First-principles data

Formula  Space group  Case  Method  Remark  Result
Zr2PdSb3 (zirconium palladium antimonide)  P-4m2, No. 115  -1.5% equibiaxial strain in (001)  DFT-r2SCAN  -  DOS near E_F (about ±0.2 eV) 0.469 states/eV per atom; energy difference ΔE with respect to the unstrained lattice 5.857 meV atom⁻¹; average of the two in-plane principal stresses (tension taken as positive) -2.784 GPa
PtAgCu6 intermetallic  P4/mmm, No. 123  -  DFT-PBEsol  -  DOS near E_F (about ±0.2 eV) 0.274 states/eV per atom; Voigt–Reuss–Hill shear modulus 63.66 GPa; Hill-averaged Young's modulus 170.1 GPa; elastic stiffness c11 221.2 GPa; elastic stiffness c12 146.6 GPa; elastic stiffness c13 150.7 GPa
MoPd4  R-3m  -  DFT (LDA)  -  DOS near E_F (about ±0.2 eV) 1.328 states/eV per atom
ZrIn2Ga intermetallic  P4/mmm, No. 123  -  DFT-r2SCAN  -  DOS near E_F (about ±0.2 eV) 0.374 states/eV per atom; average electron speed at the Fermi level 6.908 10⁵ m/s; orientationally averaged unscreened plasma frequency 5.476 eV; intraband plasma frequency ω_p (E ∥ ab) 5.587 eV; intraband plasma energy for polarisation parallel to the c axis 5.249 eV; directionally averaged resistivity–mean free path product 13.87 10⁻¹⁶ Ω m²
Rh4Ni intermetallic  I4/m, No. 87  under an applied pressure of 2.5 GPa  DFT-HSE06  -  DOS near E_F (about ±0.2 eV) 0.992 states/eV per atom
LuGa2Ge2 (lutetium gallium germanide)  I4/mmm, No. 139  using the LaGa2Ge2 cell parameters  DFT-PBEsol  -  DOS near E_F (about ±0.2 eV) 0.395 states/eV per atom; orientationally averaged unscreened plasma frequency 7.226 eV; intraband plasma frequency ω_p (E ∥ ab) 8.309 eV; intraband plasma energy for polarisation parallel to the c axis 4.309 eV; directionally averaged resistivity–mean free path product 10.38 10⁻¹⁶ Ω m²; ρλ perpendicular to the c-axis 8.180 10⁻¹⁶ Ω m²
Ti2GeAsTe2  P-4m2, No. 115  using the Ti2SiAsTe2 cell parameters  HSE06+D3(BJ)  -  DOS near E_F (about ±0.2 eV) 0.279 states/eV per atom
Mg3Hf2Ru intermetallic  P4/mmm, No. 123  -  TM  -  DOS near E_F (about ±0.2 eV) 0.867 states/eV per atom
MoAlB4  Immm  -  DFT-HSE06  -  DOS near E_F (about ±0.2 eV) 0.204 states/eV per atom
ZrRhNiZn  F-43m  -  DFT-r2SCAN  -  DOS near E_F (about ±0.2 eV) 0.705 states/eV per atom; average electron speed at the Fermi level 3.983 10⁵ m/s
L12 TiCo3  -  +1.5% biaxial (001) strain at constant perpendicular cell length  rSCAN  doubtful  DOS near E_F (about ±0.2 eV) 0.853 states/eV per atom; average electron speed at the Fermi level 2.737 10⁵ m/s; spin polarization ratio near the Fermi energy -92.29 %; largest local magnetic moment (spin contribution) 1.360 μB
TiZrSn2Bi2 intermetallic  P4mm, No. 99  -  DFT (LDA)  -  DOS near E_F (about ±0.2 eV) 0.539 states/eV per atom; Voigt–Reuss–Hill shear modulus 61.45 GPa; Hill-averaged Young's modulus 150.8 GPa; elastic stiffness c11 159.8 GPa; elastic stiffness c12 71.66 GPa; elastic stiffness c13 47.51 GPa
V4Mo2N3 (vanadium molybdenum nitride)  C2, No. 5  -  WC  -  DOS near E_F (about ±0.2 eV) 0.799 states/eV per atom
Zr3NbSi2C2  P3m1, No. 156  -  HSEsol  -  DOS near E_F (about ±0.2 eV) 0.411 states/eV per atom
Zr2AuZn intermetallic  I4/mmm, No. 139  -  DFT-HSE06  -  DOS near E_F (about ±0.2 eV) 0.858 states/eV per atom; average electron speed at the Fermi level 5.136 10⁵ m/s
Mg4RhPd2Au intermetallic  R-3m, No. 166  uniaxial [0001] strain of +2%, laterally clamped  DFT-PBEsol  -  DOS near E_F (about ±0.2 eV) 0.427 states/eV per atom; energy difference ΔE with respect to the unstrained lattice 3.584 meV atom⁻¹; tension-positive uniaxial stress 3.578 GPa